Calculated properties

melt-quenched amorphous InGaZnO₄ (quench rate 3 K/ps), Zn atom (bonded to 4 O; 2.54 Å from the defect) at interstitial H (charge +1; as a hydroxyl; nearest metals Zn at 2.4 Å, Zn at 2.5 Å, In at 2.7 Å, Ga at 2.7 Å and Zn at 2.8 Å) | HSE06 on r²SCAN geometries (remark: such values missed their lab check; a learned potential made the glass; includes a lasting rearrangement of the glass) | nuclear quadrupole coupling constant C_Q of ⁶⁷Zn: -16.5 MHz
alpha-quartz SiO₂, arsenic–hydrogen defect pair (As_Si–Hᵢ), net spin 0 μB at charge 0 and 1 μB at charge -1 | HISS (remark: it has rearranged away from the named sites; one charge is never the lowest (negative U); from an extrapolated curve; such values missed their lab check) | lattice relaxation energy in charge state -1, starting from the relaxed structure of charge state 0: 2.67 eV